r²SCAN predicts that K2HfTeO6 in Fm-3m (-2.4% uniaxial strain along [001]) has a strain energy per atom of 9.232 meV per atom and a σ (uniaxial, tension positive) of -9.964 GPa.
DFT-LDA predicts that Cs2YbCl4 in I4/mmm (+1.5% biaxial strain in the (001) plane) has a strain energy per atom of 2.614 meV per atom and an average of the two in-plane principal stresses (tension taken as positive) of 0.843 GPa.
r²SCAN predicts that KNa2POS3 in Cm (+4.5% biaxial strain in the (001) plane) has a strain energy per atom of 5.116 meV per atom and an average of the two in-plane principal stresses (tension taken as positive) of 0.705 GPa.
r²SCAN gives ordered Rb2Se0.5Te0.5 in R-3m (-2.4% biaxial strain in the (11-20) plane) a strain energy per atom of 3.851 meV per atom and an average of the two in-plane principal stresses (tension taken as positive) of -0.548 GPa.
EAM (force field) gives Ti2TaMo3 in Cmmm (+2% uniaxial strain along [100]) a strain energy per atom of 4.814 meV per atom and a σ (uniaxial, tension positive) of 4.701 GPa.
HSE predicts that Au2HgGeTe4 in I-42m (-1% uniaxial strain along [100]) has a strain energy per atom of 0.316 meV per atom and a σ (uniaxial, tension positive) of -0.313 GPa.
HSE gives Si5C3Ge2 in I-4m2 (+1.6% biaxial strain in the (001) plane) (remark: doubtful) a strain energy per atom of 4.029 meV per atom.
PET-OMat-S+D3(BJ) (machine-learned potential) gives In2GaN3 in P-3m1 (+2% biaxial strain in the (0001) plane) a strain energy per atom of 11.71 meV per atom and an average of the two in-plane principal stresses (tension taken as positive) of 7.719 GPa.
BEEF-vdW predicts that zinc-blende AlN (+3.6% shear strain between [001] and [110]) has a strain energy per atom of 7.925 meV per atom and a shear stress τ of 6.600 GPa.
GFN1-xTB (tight binding) gives cubic BAs in F-43m (-3% uniaxial strain along [001]) a strain energy per atom of 9.039 meV per atom and a σ (uniaxial, tension positive) of -7.284 GPa.
HSE gives ordered In0.5Ga0.5P0.25Sb0.75 in P3m1 (-0.8% uniaxial strain along [0001]) a strain energy per atom of 0.630 meV per atom and a σ (uniaxial, tension positive) of -0.832 GPa.
r²SCAN gives HfSn2PtS8 in C2/m (+3% biaxial strain in the (100) plane, other dimensions held) a strain energy per atom of 12.06 meV per atom and an average of the two in-plane principal stresses (tension taken as positive) of 2.656 GPa.
GGA-PBEsol gives K2YO6I in Fm-3m (+3% biaxial strain in the (001) plane) a strain energy per atom of 20.27 meV per atom and an average of the two in-plane principal stresses (tension taken as positive) of 7.438 GPa.
r²SCAN predicts that AgCuZnSiSe4 in I-4 (+1% biaxial strain in the (100) plane, other dimensions held) has a strain energy per atom of 1.966 meV per atom and an average of the two in-plane principal stresses (tension taken as positive) of 1.348 GPa.
PET-OMAD-S (machine-learned potential) predicts that NaSr2LaSe4 in P2/m (-1.5% biaxial strain in the (001) plane, other dimensions held) has a strain energy per atom of 3.952 meV per atom and an average of the two in-plane principal stresses (tension taken as positive) of -1.525 GPa.
PET-MAD-S 1.6 (machine-learned potential) gives Ag2PtF6 in R-3 (+1.5% shear strain between [1-100] and [0001]) a strain energy per atom of 0.095 meV per atom and a shear stress τ of 0.155 GPa.